formula; case; functional; remark; result
amorphous ternary oxide containing indium and gallium in a mole ratio of 2 to 1; "O atom (bonded to 4 In; 3.57 Å from the defect) at an O vacancy holding one H (charge +1; as H on metal; the missing O was bonded to 2 In and 2 Ga; nearest metals Ga at 1.8 Å, In at 2.2 Å, Ga at 2.3 Å, In at 2.4 Å and Ga at 3.4 Å)"; r²SCAN; "such values missed their lab check; a learned potential made the glass; the structure isn't a minimum in HSE06"; "electric quadrupole coupling constant C_Q of the O-17 nucleus -2.78 MHz; EFG tensor asymmetry 0.74"
the reaction SiH3CH3* → SiH2CH3* + H* on Co/Si-terminated CoSi(100) precovered with 1.3 iPr-amd per nm²; 1.56 nm² cell, iPr-amd: N,N'-diisopropylacetamidinate; optB88-vdW//rev-vdW-DF2; the same calculation in rev-vdW-DF2 missed its lab check on clean surfaces' barriers; "reverse reaction barrier with respect to separately adsorbed products 0.56 eV; apparent activation barrier, referenced to the gas-phase reactant -0.85 eV"